Calculated properties

LDA gives the (110) surface of Pb5SSe2Te2 (space group I4mm) (8.8 Å film) a calculated lowest direct band-gap energy E_dir of 0.935 eV.

PBEsol predicts that the (100) surface of Sm3SbO3 (space group C2/m) (11.9 Å film) has a magnetic moment of 2.24 μB per atom.

MS0 predicts that AgAu3 (space group #187) (remark: doubtful: it includes the strain energy of another functional's geometry) has a heat of formation of 0.00 eV atom⁻¹.

PBEsol gives LaAu2AgAl2 (space group P-3m1) an average DOS within approximately ±0.2 eV of the Fermi level of 0.510 states/eV per atom, a Voigt–Reuss–Hill shear modulus of 42.04 GPa, a Hill Young's modulus EH of 110.6 GPa, an elastic constant C11 of 179.4 GPa, an elastic constant C12 of 85.51 GPa and an elastic constant C13 of 67.29 GPa.

PBEsol gives a neutral Y interstitial in Y2Ge3 (space group Immm) (25-atom cell) a maximum change in position of a host atom of 2.726 Å.

HSE06 gives Sn substituting for B in BN (space group F-43m) (1 in 27) a calculated largest eigenvalue gap in the neighborhood of the Fermi level of 5.376 eV and a calculated HOMO-LUMO gap of 0.000 eV. In the lab, undoped BN (cubic, F-43m) shows a band gap of 6.4 eV.

r2SCAN gives Co5Cr2Ni (space group #139) (remark: doubtful) a highest Γ-point phonon frequency of the simulation cell of 329.7 cm-1.

PBEsol predicts that a (100) slab of Al2Nb3 (space group #127) (13.9 Å thin film) has a calculated band gap Eg of 0.00 eV.